DFT results

[HSE06] neptunyl fluoride, atomically thin sheet, bilayer, parallel stacking, O over F: theoretical band gap = 3.57 eV
[HSE06] MoPt2 in I4/mmm, no. 139: theoretical band gap = 0.00 eV
[r2SCAN] Ti4CO2N in P4/mmm, no. 123, superlattice, 1/1 stacking: theoretical band gap = 0.00 eV
[optPBE-vdW] Ba4Sb2Sn2AsP in Pm, no. 6, superlattice, 1/1 stacking: theoretical band gap = 0.00 eV
[r2SCAN] WPd2Au in R-3m: theoretical band gap = 0.00 eV
[PBEsol+DMFT] LaCoInGaBi in Pmmm, no. 47, superlattice, 1/1 stacking: theoretical band gap = 0.00 eV
[r2SCAN] W2B in Pbcn: theoretical band gap = 0.00 eV [observed: W2B (I4/mcm): band gap = 0 eV (a metal, no gap)]
[r2SCAN] Ti6SnGeN2 in C2/m, no. 12, superlattice, 2/2 stacking: theoretical band gap = 0.00 eV
[HSE06] ScZr3P2 in I4mm, no. 107: theoretical band gap = 0.00 eV
[r2SCAN-L] Sr2InSi in Amm2, no. 38: theoretical band gap = 0.00 eV
[optB88-vdW] Cu2CrSbTe4 in R-3m, no. 166, superlattice, 1/1 stacking: theoretical band gap = 0.20 eV
[HSE06] Ca2La2Zn2Al in R-3m, 2 + 2 superlattice: theoretical band gap = 0.00 eV
[rSCAN] BeGa2Te4 in I-4, no. 82: theoretical band gap = 1.19 eV
[HSE06] HfZrTeSe in Pm, no. 6, superlattice, 2/2 stacking: theoretical band gap = 0.00 eV
[PBE0@PBE] NaBC in P63/mmc: theoretical band gap = 2.44 eV
[HSE06] TiNb in Pmmn, no. 59: theoretical band gap = 0.00 eV